Simulation summary

* Sn4S5Se3 [P3m1], on the lattice of W4S5Se3: PBE+D3(BJ) density of states within about 0.4 eV of the Fermi level 0.504 states/eV per atom
* 2H-tungsten ditelluride: PBEsol calculated smallest direct gap 0.896 eV